DFT results

| crystal | system | method | remark | dopant or impurity segregation energy, bulk Mo substitutional site as zero (negative if trapped) [eV] |
|---|---|---|---|---|
| Cu at the Σ9 symmetric tilt boundary with GB plane (114) and tilt axis [1-10] in bcc Mo | replacing Mo at the most open boundary site, coverage of one solute atom per 0.84 nm² | r²SCAN | this method missed its lab check | -0.33 |